Simulation summary

Q: What does LAK + Landauer transport give for C interstitial at the asymmetric Σ33 (-2 -13 5)/(-3 -3 2) grain boundary in bcc Mo (misorientation angle 33.6°) (site ranked 72 of 76 by stability with a machine-learned interatomic potential (1 = most stable), 0.72 solute atoms/nm²) (remark: the same calculation in r2SCAN missed its lab check on pure metals' clean boundaries)?
A: The specific resistance added to the clean boundary's is 0.036 fΩ m², the specific resistance is 0.922 fΩ m², the mean electron reflection probability (incident from the (-2 -13 5) grain) is 52.2 %, the mean electron reflection probability (incident from the (-3 -3 2) grain) is 51.7 % and the Landauer conductance per area is 0.5634 ×10¹⁵ S/m².

Q: What does LAK + Landauer transport give for Cu at the (10-12)[1-210] symmetric tilt boundary in hexagonal close-packed Ru (occupying Ru lattice sites, 1.46 solutes per nm²) (remark: the same calculation in r2SCAN missed its lab check on pure metals' clean boundaries; may not be converged)?
A: The specific resistance added to the clean boundary's is -0.011 fΩ m², the specific resistance is 0.539 fΩ m², the mean electron reflection probability is 48.5 % and the Landauer conductance per area is 0.9002 ×10¹⁵ S/m².

Task: estimate the PBEsol + Landauer transport result for O at the fcc Cu Σ13(431)[-111] STGB (occupying Cu lattice sites, 3.07 solutes per nm²) (remark: the same calculation in r2SCAN missed its lab check on pure metals' clean boundaries; may not be converged).
Answer: specific resistance added to the clean boundary's 0.476 fΩ m², specific resistance 0.617 fΩ m², mean electron reflection probability 41.7 % and Landauer conductance per area 0.6751 ×10¹⁵ S/m²

Q: What does LAK + Landauer transport give for Ti at the Σ5 (210)[001] symmetric tilt grain boundary in fcc Rh (substituting for Rh, 3.1 solute atoms per nm²) (remark: the same calculation in r2SCAN missed its lab check on pure metals' clean boundaries; may not be converged)?
A: The specific resistance added to the clean boundary's is 0.166 fΩ m², the specific resistance is 0.467 fΩ m², the mean electron reflection probability is 52.6 % and the Landauer conductance per area is 1.125 ×10¹⁵ S/m².